Computed values

compound, symmetry, system, method, density of electronic states g(E) within roughly 0.2 eV on either side of the Fermi level [states/eV per atom], average Fermi velocity [10⁵ m/s]
CaY, #221, "ε_[110] = -2%, uniaxial", PBEsol, 1.698, 2.310